RPBE//r2SCAN+rVV10 gives the removal of one surface atom as Rh(g) on Rh(111) slab, initially bare, with Br surface coverage of 4.0 atoms per square nanometre (0.75 nm² cell) (remark: not checked against measurements; an upper bound; r2SCAN+rVV10's magnetism here may be an artefact) a removal energy (at the easiest site found, with any ligands taken from the surface) of 5.80 eV. rev-vdW-DF2//r2SCAN+rVV10 gives the removal of one surface atom as SiCl4(g) on β-Si3N4(0001) (6.0 OH/nm², 6.0 NH/nm²) after uptake of 5.3 HCl/nm² (1.50 nm² cell) (remark: not checked against measurements; a rebuilt layer, which a real surface needn't reach; an upper bound; the starting surface has a lower form) a removal energy (at the easiest site found, with any ligands taken from the surface) of 4.38 eV. rev-vdW-DF2//r2SCAN+rVV10 gives the removal of one surface atom as GeF(g) on Ge(100)-(2×1), with one OH and one H on each dimer, and every OH on the same side of the row, after replacing 2.3 OH per nm² by F (1.28 nm² cell) (remark: not checked against measurements; an upper bound) a removal energy (at the easiest site found, with any ligands taken from the surface) of 4.08 eV. RPBE//r2SCAN+rVV10 gives the removal of one surface atom as H2O(g) on initially bare tetragonal SrTiO3(001), TiO2-ended, after adsorbing 14.9 HF per nm² (1.21 nm² cell) (remark: not checked against measurements; a rebuilt layer, which a real surface needn't reach; an upper bound) a removal energy (at the easiest site found, with any ligands taken from the surface) of 0.57 eV. HSE06//r2SCAN+rVV10 predicts that the removal of one surface atom as H2O(g) on initially clean α-Al2O3(1-102) surface after adsorption of 1.6 HF molecules per nm² (1.22 nm² cell) (remark: not checked against measurements; an upper bound) has a removal energy (at the easiest site found, with any ligands taken from the surface) of 2.24 eV. r2SCAN+rVV10 predicts that the removal of one surface atom as H2O(g) on initially clean α-MoO3(010) surface after adsorption of 5.4 HCl molecules per nm² (1.29 nm² cell) (remark: not checked against measurements; a rebuilt layer, which a real surface needn't reach; an upper bound; the slab may be too thin) has a removal energy (at the easiest site found, with any ligands taken from the surface) of 3.80 eV. RPBE//r2SCAN+rVV10 predicts that the removal of one surface atom as Co(g) on Co(0001) slab, initially bare, with Cl surface coverage of 19.0 atoms per square nanometre (0.63 nm² cell) (remark: not checked against measurements; a lower structure may exist; a rebuilt layer, which a real surface needn't reach; an upper bound; its electronic state is in doubt; may include the layer's own relaxation) has a removal energy (at the easiest site found, with any ligands taken from the surface) of 3.90 eV. r2SCAN+rVV10 predicts that the removal of one surface atom as AuF(g) on Au(100) slab, initially bare, with F surface coverage of 8.9 atoms per square nanometre (1.34 nm² cell) (remark: not checked against measurements; a rebuilt layer, which a real surface needn't reach; an upper bound) has a removal energy (at the easiest site found, with any ligands taken from the surface) of 3.32 eV.